First-principles data

1. Sn7Ge4Si in P3m1: MS2 average DOS within approximately ±0.4 eV of the Fermi level 0.101 states/eV per atom
2. CdCu2SnTe4 in P1: EV93 average DOS within approximately ±0.4 eV of the Fermi level 0.322 states/eV per atom
3. GaHf3MnSb2Zr2 in Amm2, ferromagnetic configuration: HSE03 average DOS within approximately ±0.4 eV of the Fermi level 0.425 states/eV per atom, electron spin polarization in an energy window around E_F -0.89 %, largest atomic spin magnetic moment 4.463 μB
4. As8CdLa4Zn in I-42m: MS0 average DOS within approximately ±0.4 eV of the Fermi level 0.231 states/eV per atom
5. NbGeC2 in P3m1, on the lattice of NbSiC2: WC average DOS within approximately ±0.4 eV of the Fermi level 0.331 states/eV per atom
6. AgCaSi2Zn in F222, ordered I-4m2 structure: DFT-HSE06 average DOS within approximately ±0.4 eV of the Fermi level 0.167 states/eV per atom
7. Al2AsGaN2 in P3m1: DFT (LDA) average DOS within approximately ±0.4 eV of the Fermi level 0.134 states/eV per atom
8. In3Rh2Ru in I4/mmm, +0.75% biaxial strain parallel to (001): WC average DOS within approximately ±0.4 eV of the Fermi level 0.355 states/eV per atom
9. S6Te2W3Zr in Imm2, uniaxial strain ∥ [001]: +2%, transverse dimensions constant: optB88-vdW average DOS within approximately ±0.4 eV of the Fermi level 0.409 states/eV per atom
10. HfTi2Zn2Al2 in C2/m: DFT-PBEsol average DOS within approximately ±0.4 eV of the Fermi level 0.746 states/eV per atom
11. Al8IrNiPt4 in P2/m: DFT-HSE06 average DOS within approximately ±0.4 eV of the Fermi level 0.200 states/eV per atom
12. Al3CoTa2 in P6_3/mmc: DFT-PBEsol average DOS within approximately ±0.4 eV of the Fermi level 0.687 states/eV per atom
13. H2Mn in I4/mmm: DFT (LDA) (remark: not the ground state) average DOS within approximately ±0.4 eV of the Fermi level 0.852 states/eV per atom, largest atomic spin magnetic moment 0.000 μB
14. AsS5W in C2/c, lattice fixed to that of WPS5: r2SCAN+SOC average DOS within approximately ±0.4 eV of the Fermi level 0.355 states/eV per atom
15. Ni4V2Ge5 in Ibam, +2% uniaxial strain along [100]: DFT-r2SCAN average DOS within approximately ±0.4 eV of the Fermi level 0.642 states/eV per atom, strain-induced change in total energy 3.308 meV/atom, uniaxial stress (tension positive) 3.854 GPa
16. Ni5O8 in F-43m: MVS (remark: doubtful: the run may have ended in a false, metastable or unconverged electronic or spin state) average DOS within approximately ±0.4 eV of the Fermi level 0.647 states/eV per atom, largest atomic spin magnetic moment 0.001 μB